DFT results

Formula & Functional & Remark & Result \\
\hline
a single Al adatom on Ti(0001) under 1.5% of biaxial tension & transition-state theory on RPBE with PBEsol's prefactor & not checked against measurements; only a scale, as the barrier is under 3 kT & single-path hopping rate in the most favourable direction at 250 °C 4.4e+11 s⁻¹; single-path hopping rate in the most favourable direction at 400 °C 7.4e+11 s⁻¹ \\
adsorbed Mo monomer on compressively strained Al(111) (1.5%, biaxial) & transition-state theory on RPBE with r2SCAN+rVV10's prefactor & not checked against measurements; functionals disagree on its spin; only a scale, as the barrier is under 3 kT & single-path hopping rate in the most favourable direction at 400 °C 2.2e+11 s⁻¹ \\
lone nickel adatom on otherwise adsorbate-free β-Si$_{3}$N$_{4}$(0001) & transition-state theory on PBEsol with r2SCAN+rVV10's prefactor & the same calculation in r2SCAN+rVV10 missed its lab check on barriers; functionals disagree on its spin; the surface is metastable, as it has a lower form & single-path hopping rate in the most favourable direction at 25 °C 5.5e-18 s⁻¹; single-path hopping rate in the most favourable direction at 100 °C 5.8e-12 s⁻¹; single-path hopping rate in the most favourable direction at 250 °C 4.2e-05 s⁻¹; single-path hopping rate in the most favourable direction at 400 °C 0.27 s⁻¹ \\
adsorbed Au monomer on Ag(111) stretched biaxially by 1.5% & transition-state theory on RPBE with r2SCAN+rVV10's prefactor & not checked against measurements; only a scale, as the barrier is under 3 kT & single-path hopping rate in the most favourable direction at 100 °C 9.3e+10 s⁻¹; single-path hopping rate in the most favourable direction at 250 °C 1.9e+11 s⁻¹; single-path hopping rate in the most favourable direction at 400 °C 2.9e+11 s⁻¹ \\
isolated In adatom on clean m-ZrO$_{2}$(-111) & transition-state theory on r2SCAN+rVV10 & this method missed its lab check on barriers & single-path hopping rate in the most favourable direction at 25 °C 1.1e+06 s⁻¹; single-path hopping rate in the most favourable direction at 100 °C 2e+07 s⁻¹; single-path hopping rate in the most favourable direction at 250 °C 5.7e+08 s⁻¹; single-path hopping rate in the most favourable direction at 400 °C 3.6e+09 s⁻¹ \\
rhodium adatom on palladium (100) & transition-state theory on PBEsol & the same calculation in r2SCAN+rVV10 missed its lab check on barriers & single-path hopping rate in the most favourable direction at 25 °C 7.4e-07 s⁻¹; single-path hopping rate in the most favourable direction at 100 °C 0.0041 s⁻¹; single-path hopping rate in the most favourable direction at 250 °C 77 s⁻¹; single-path hopping rate in the most favourable direction at 400 °C 18000 s⁻¹ \\
adsorbed Pt monomer on W(110) stretched biaxially by 3% & transition-state theory on RPBE with r2SCAN+rVV10's prefactor & not checked against measurements & single-path hopping rate in the most favourable direction at 25 °C 1900 s⁻¹; single-path hopping rate in the most favourable direction at 100 °C 96000 s⁻¹; single-path hopping rate in the most favourable direction at 250 °C 8.6e+06 s⁻¹; single-path hopping rate in the most favourable direction at 400 °C 1e+08 s⁻¹ \\
adsorbed Ag monomer on Rh(111) stretched biaxially by 1.5% & transition-state theory on PBEsol & not checked against measurements & single-path hopping rate in the most favourable direction at 25 °C 3e+10 s⁻¹; single-path hopping rate in the most favourable direction at 100 °C 6.4e+10 s⁻¹ \\
gallium adatom on gold (100) & transition-state theory on r2SCAN+rVV10 & this method missed its lab check on barriers & single-path hopping rate in the most favourable direction at 25 °C 520 s⁻¹; single-path hopping rate in the most favourable direction at 100 °C 51000 s⁻¹; single-path hopping rate in the most favourable direction at 250 °C 9.6e+06 s⁻¹; single-path hopping rate in the most favourable direction at 400 °C 1.7e+08 s⁻¹ \\
a single In adatom on monolayer WSe2 & transition-state theory on r2SCAN+rVV10 & this method missed its lab check on barriers & single-path hopping rate in the most favourable direction at 25 °C 1.7e+10 s⁻¹; single-path hopping rate in the most favourable direction at 100 °C 3.9e+10 s⁻¹ \\
single adsorbed In atom on θ-TaN(0001) bearing a full NH layer at the next N positions & transition-state theory on r2SCAN+rVV10 with rev-vdW-DF2's prefactor & this method missed its lab check on barriers; the program warned about an electronic state; the slab's magnetism may be an artefact; an idealized termination; only a scale, as the barrier is under 3 kT & single-path hopping rate in the most favourable direction at 400 °C 1.8e+11 s⁻¹ \\
zinc adatom on iridium (111) & transition-state theory on PBEsol with r2SCAN+rVV10's prefactor & the same calculation in r2SCAN+rVV10 missed its lab check on barriers & single-path hopping rate in the most favourable direction at 25 °C 1e+10 s⁻¹; single-path hopping rate in the most favourable direction at 100 °C 3.1e+10 s⁻¹; single-path hopping rate in the most favourable direction at 250 °C 1e+11 s⁻¹ \\
single Cu adatom on Ta(110) with Ge in a quarter of its top layer & transition-state theory on RPBE with r2SCAN+rVV10's prefactor & not checked against measurements; the adatom is metastable, as it's lower once it enters or rearranges the surface; the clean slab's structure differs between functionals; the added element's arrangement is assumed & single-path hopping rate in the most favourable direction at 25 °C 2.4e+06 s⁻¹; single-path hopping rate in the most favourable direction at 100 °C 4.3e+07 s⁻¹; single-path hopping rate in the most favourable direction at 250 °C 1.1e+09 s⁻¹; single-path hopping rate in the most favourable direction at 400 °C 6.8e+09 s⁻¹ \\
a single Os adatom on Hf(0001) & transition-state theory on RPBE with PBEsol's prefactor & the same calculation in r2SCAN+rVV10 missed its lab check on barriers; the slab's magnetism may be an artefact & single-path hopping rate in the most favourable direction at 25 °C 3.5e+07 s⁻¹; single-path hopping rate in the most favourable direction at 100 °C 3.4e+08 s⁻¹; single-path hopping rate in the most favourable direction at 250 °C 4.6e+09 s⁻¹; single-path hopping rate in the most favourable direction at 400 °C 2e+10 s⁻¹ \\
magnesium adatom on molybdenum (211) & transition-state theory on RPBE with r2SCAN+rVV10's prefactor & the same calculation in r2SCAN+rVV10 missed its lab check on barriers & single-path hopping rate in the most favourable direction at 25 °C 9e+08 s⁻¹; single-path hopping rate in the most favourable direction at 100 °C 4.6e+09 s⁻¹; single-path hopping rate in the most favourable direction at 250 °C 3e+10 s⁻¹; single-path hopping rate in the most favourable direction at 400 °C 8.5e+10 s⁻¹ \\
a single Pd adatom on bare GaAs(110) & transition-state theory on rev-vdW-DF2 with r2SCAN+rVV10's prefactor & the same calculation in r2SCAN+rVV10 missed its lab check on barriers; it lies within the top layers, so is no ordinary adatom & single-path hopping rate in the most favourable direction at 25 °C 31000 s⁻¹; single-path hopping rate in the most favourable direction at 100 °C 1.1e+06 s⁻¹; single-path hopping rate in the most favourable direction at 250 °C 6.7e+07 s⁻¹; single-path hopping rate in the most favourable direction at 400 °C 6.4e+08 s⁻¹ \\
a single Ge adatom on monolayer h-BN & transition-state theory on r2SCAN+rVV10 & this method missed its lab check on barriers & single-path hopping rate in the most favourable direction at 25 °C 9.4e+06 s⁻¹; single-path hopping rate in the most favourable direction at 100 °C 1.4e+08 s⁻¹; single-path hopping rate in the most favourable direction at 250 °C 2.9e+09 s⁻¹; single-path hopping rate in the most favourable direction at 400 °C 1.5e+10 s⁻¹ \\
single Zn adatom on uncoated InP(110) & transition-state theory on HSE06//r2SCAN+rVV10 with r2SCAN+rVV10's prefactor & the same calculation in r2SCAN+rVV10 missed its lab check on barriers; the adatom is metastable, as it's lower once it enters or rearranges the surface & single-path hopping rate in the most favourable direction at 25 °C 5100 s⁻¹; single-path hopping rate in the most favourable direction at 100 °C 300000 s⁻¹; single-path hopping rate in the most favourable direction at 250 °C 3.1e+07 s⁻¹; single-path hopping rate in the most favourable direction at 400 °C 4e+08 s⁻¹ \\
single W adatom on a single pseudomorphic layer of Pd on Cu(100) & transition-state theory on RPBE & not checked against measurements; the search for paths was incomplete; a lower route may have been missed; the adatom is metastable, as it's lower once it enters or rearranges the surface; the adatom is partly embedded, or the surface buckles under it; probably depends on the cell's size; the added element's arrangement is assumed; the prefactor is assumed, and may be tenfold off & single-path hopping rate in the most favourable direction at 25 °C 89000 s⁻¹; single-path hopping rate in the most favourable direction at 100 °C 4.2e+06 s⁻¹; single-path hopping rate in the most favourable direction at 250 °C 3.7e+08 s⁻¹; single-path hopping rate in the most favourable direction at 400 °C 4.7e+09 s⁻¹ \\
isolated H adatom on the fully condensed, siloxane-capped α-quartz SiO$_{2}$(0001) surface & transition-state theory on r2SCAN+rVV10 & this method missed its lab check on barriers; the prefactor is assumed, and may be tenfold off; only a scale, as the barrier is under 3 kT & single-path hopping rate in the most favourable direction at 25 °C 4.2e+12 s⁻¹; single-path hopping rate in the most favourable direction at 100 °C 5.7e+12 s⁻¹; single-path hopping rate in the most favourable direction at 250 °C 8.7e+12 s⁻¹; single-path hopping rate in the most favourable direction at 400 °C 1.2e+13 s⁻¹ \\
single F adatom on uncoated MgO(100) & transition-state theory on PBEsol with r2SCAN+rVV10's prefactor & the same calculation in r2SCAN+rVV10 missed its lab check on barriers; only a scale, as the barrier is under 3 kT & single-path hopping rate in the most favourable direction at 25 °C 1.8e+12 s⁻¹; single-path hopping rate in the most favourable direction at 100 °C 2.1e+12 s⁻¹; single-path hopping rate in the most favourable direction at 250 °C 2.5e+12 s⁻¹; single-path hopping rate in the most favourable direction at 400 °C 2.7e+12 s⁻¹ \\
bismuth adatom on zinc (0001) & transition-state theory on r2SCAN+rVV10 & this method missed its lab check on barriers & single-path hopping rate in the most favourable direction at 25 °C 2.4e+10 s⁻¹; single-path hopping rate in the most favourable direction at 100 °C 5.5e+10 s⁻¹ \\
single Pt adatom on monolayer MoSe$_{2}$ & transition-state theory on PBEsol with r2SCAN+rVV10's prefactor & the same calculation in r2SCAN+rVV10 missed its lab check on barriers & single-path hopping rate in the most favourable direction at 25 °C 8.7 s⁻¹; single-path hopping rate in the most favourable direction at 100 °C 2000 s⁻¹; single-path hopping rate in the most favourable direction at 250 °C 980000 s⁻¹; single-path hopping rate in the most favourable direction at 400 °C 3e+07 s⁻¹ \\
a single Mn adatom on Pt(111) under 1.5% of biaxial compression & transition-state theory on PBEsol with r2SCAN+rVV10's prefactor & not checked against measurements; only a scale, as the barrier is under 3 kT & single-path hopping rate in the most favourable direction at 400 °C 1.9e+11 s⁻¹ \\